Simulation summary

Crystal & Case & Method & Partial charge on the leaving phosphorus from intrinsic atomic orbital analysis [e] \\
\hline
first intermediate in the aqueous oxidation of the Si-P bond of SiH2(OH)-PH2 (a cluster model of phosphorus-doped silicon) by H2O2 & 3 further explicit waters, etchant at 1 mol/L, multistep oxidation; at this point: adduct & ωB97M-V/SMD//B3LYP-D4 & -0.31 \\